## NiYb2BaO5 (#71), (1 0 0) surface plane, d_slab = 3.7 Å
PBEsol results
remark: 4f levels left out
E_vac − E_CBM: 2.85 eV

## Al5In2P4Sb3 (#8)
PBEsol results
Voigt–Reuss–Hill shear modulus: 33.47 GPa
Hill-averaged Young's modulus: 85.67 GPa
Poisson's ratio (Voigt–Reuss–Hill average): 0.280
empirically estimated Vickers hardness: 5.054 GPa

## Hf4K3CsTe8 (#160)
HISS results
DOS near EF (about ±0.4 eV): 0.388 states/eV per atom
mixing energy relative to KHfTe2 and CsHfTe2 in the R3m structure: 8.228 meV/atom

## In2GaTe3 (I4/mmm), (100) surface, 6.4 Å film
r2SCAN results
DOS near EF (about ±0.2 eV): 0.317 states/eV per atom